First-principles data

Calculations on InGa3As4 (I-42m) (at 1.5 GPa) with r2SCAN yield a theoretical E_gap of 0.78 eV. Measurements on In0.25Ga0.75As (alloy, F-43m) find a band gap of 1.18 eV (film, strained on GaAs, optical measurement).
With rMS-RPBEl, we obtain for GaNiCoTi (#119) (at 4 GPa) a density of states within about 0.2 eV of the Fermi energy of 0.486 states/eV per atom and a mean carrier speed at the Fermi energy of 2.070 10⁵ m/s.
Calculations on GaCuRhMg (#216) with r2SCAN yield a heat of formation of -0.40 eV atom⁻¹.
With HSE06, we obtain for SrGeS2 (#166) a volume per atom of 23.8 Å³/atom.
With r²SCAN+SOC, we obtain for Cu2RhBa2 (#166) a heat of formation of -0.10 eV atom⁻¹.
With r2SCAN, we obtain for TaSc2LiO6 (#146) (remark: doubtful) a harmonic mean of the directional hole effective masses of 3.379 mₑ.
With HLE17, we obtain for Al2S2Se (#12) (remark: doubtful) an electron band mass of 0.78 mₑ.
With PBEsol, we obtain for Al2GaPAs2 (#119) (+1.2% biaxial strain in the (001) plane) a strain energy per atom of 2.137 meV/atom and an average in-plane stress (σ_xx + σ_yy)/2 (tensile > 0) of 1.342 GPa.
With r2SCAN, we obtain for ordered Sc0.5Al0.5N (#160) (+3% biaxial strain in the (0001) plane, other dimensions held) a theoretical E_gap of 3.32 eV.
Calculations on ZnAu2AsS4 (#121) with PBEsol yield a volume per atom of 21.4 Å³/atom.
With PBEsol, we obtain for Rh3TiSc2 (#65) a lowest zone-center optical phonon frequency (negative if imaginary) of 90.04 cm⁻¹.
Calculations on ZnSbS3 (#12) with PET-MAD-S 1.6+D3(BJ) (machine-learned potential) yield a heat of formation of -0.35 eV atom⁻¹.